A P substitutional on Hf in monoclinic HfO2 (P2_1/c) (N↑ − N↓ equivalent to 1 μB at q = 0 and 0 μB at q = -1) was studied in DFT-HSE06 (remark: one charge is never the lowest (negative U); such values missed their lab check), where its reorganisation energy λ for q = 0, starting at the q = -1 equilibrium geometry equals 1.24 eV, its HR factor, q = 0, starting at the q = -1 geometry equals 26, its ħω_eff, charge state q = 0, along the 0/-1 configuration coordinate equals 42 meV, its reorganisation energy λ for q = -1, starting at the q = 0 equilibrium geometry equals 1.38 eV, its HR factor, q = -1, starting at the q = 0 geometry equals 28 and its ħω_eff, charge state q = -1, along the 0/-1 configuration coordinate equals 44 meV.

Re on Si's site in 4H-SiC (P63mc) (on the quasi-cubic site of Si, net spin 1 μB at charge +2 and 2 μB at charge +1) was studied in HISS (remark: such values missed their lab check), where its reorganisation energy λ for q = +2, starting at the q = +1 equilibrium geometry equals 0.37 eV, its HR factor, q = +2, starting at the q = +1 geometry equals 4.2, its ħω_eff, charge state q = +2, along the +2/+1 configuration coordinate equals 81 meV, its reorganisation energy λ for q = +1, starting at the q = +2 equilibrium geometry equals 0.38 eV, its HR factor, q = +1, starting at the q = +2 geometry equals 4.3 and its ħω_eff, charge state q = +1, along the +2/+1 configuration coordinate equals 81 meV.

A K interstitial in quartz (SiO2) (P3_221) (N↑ − N↓ equivalent to 0 μB at q = +1 and 1 μB at q = 0) was studied in DD-r2SCAN (remark: one charge is never the lowest (negative U); such values missed their lab check), where its reorganisation energy λ for q = +1, starting at the q = 0 equilibrium geometry equals 3.60 eV.

A N-site vacancy next to a Ge substitutional on Si in beta-Si3N4 (N site surrounded by 3 Si atoms averaging 1.73 Å away, m_tot(q = +1) = 0 μB, m_tot(q = 0) = 1 μB, q = +1 not in its ground-state configuration) was studied in HISS (remark: such values missed their lab check), where its reorganisation energy λ for q = +1, starting at the q = 0 equilibrium geometry equals 1.08 eV, its HR factor, q = +1, starting at the q = 0 geometry equals 29, its ħω_eff, charge state q = +1, along the +1/0 configuration coordinate equals 32 meV, its reorganisation energy λ for q = 0, starting at the q = +1 equilibrium geometry equals 1.42 eV, its HR factor, q = 0, starting at the q = +1 geometry equals 32 and its ħω_eff, charge state q = 0, along the +1/0 configuration coordinate equals 41 meV.

Substitutional In in c-Si (N↑ − N↓ equivalent to 1 μB at q = 0 and 0 μB at q = -1) was studied in HISS (remark: from an extrapolated curve; such values missed their lab check), where its reorganisation energy λ for q = 0, starting at the q = -1 equilibrium geometry equals 0.14 eV and its HR factor, q = 0, starting at the q = -1 geometry equals 5.7.

Within HISS, a Ga-site vacancy in α-GaN (N↑ − N↓ equivalent to 2 μB at q = -1 and 1 μB at q = -2) (remark: such values missed their lab check) is found to have a reorganisation energy λ for q = -1, starting at the q = -2 equilibrium geometry of 0.69 eV, a HR factor, q = -1, starting at the q = -2 geometry of 16, a ħω_eff, charge state q = -1, along the -1/-2 configuration coordinate of 39 meV, a reorganisation energy λ for q = -2, starting at the q = -1 equilibrium geometry of 0.73 eV, a HR factor, q = -2, starting at the q = -1 geometry of 16 and a ħω_eff, charge state q = -2, along the -1/-2 configuration coordinate of 41 meV.

Within DFT-r2SCAN, S on O's site in InGaZnO4 (P2/m) (with its cations ordered, on the O site with 2 Ga + 2 Zn neighbours at a mean 2.03 Å, net spin 1 μB at charge +1 and 0 μB at charge 0, in a metastable form at charge 0) (remark: one charge is never the lowest (negative U); from an extrapolated curve; such values missed their lab check) is found to have a reorganisation energy λ for q = +1, starting at the q = 0 equilibrium geometry of 0.47 eV and a HR factor, q = +1, starting at the q = 0 geometry of 12.

Interstitial O in bixbyite In2O3 (Ia-3) (net spin 0 μB at charge +2 and 1 μB at charge +1, in a metastable form at charge +2) was studied in DFT-HSE06 (remark: from an extrapolated curve; such values missed their lab check), where its reorganisation energy λ for q = +2, starting at the q = +1 equilibrium geometry equals 1.98 eV and its reorganisation energy λ for q = +1, starting at the q = +2 equilibrium geometry equals 4.09 eV.

Within DFT-r2SCAN, a Ru interstitial in alpha-Al2O3 (M_tot = 1 μ_B at q = +3, M_tot = 0 μ_B at q = +2, metastable state at q = +3) (remark: such values missed their lab check) is found to have a reorganisation energy λ for q = +3, starting at the q = +2 equilibrium geometry of 1.03 eV, a HR factor, q = +3, starting at the q = +2 geometry of 12, a ħω_eff, charge state q = +3, along the +3/+2 configuration coordinate of 78 meV, a reorganisation energy λ for q = +2, starting at the q = +3 equilibrium geometry of 1.06 eV, a HR factor, q = +2, starting at the q = +3 geometry of 12 and a ħω_eff, charge state q = +2, along the +3/+2 configuration coordinate of 79 meV.